First-principles data

tetragonal SrTiO3 (I4/mcm), Mn on Ti's site, charge 0, spin 3/2, about C1 symmetry, nucleus: Sr with 12 O at 2.67 to 2.88 Å, 3.34 Å from the atom with the most spin, mean of 6 alike; r2SCAN on HSE06 geometries (remark: some of the distortion may be the host's own; its structure isn't quite that of the measured centre); nuclear quadrupole coupling constant of ⁸⁷Sr 2.50 MHz; spin density integrated over the atom's Voronoi cell 0.002 electrons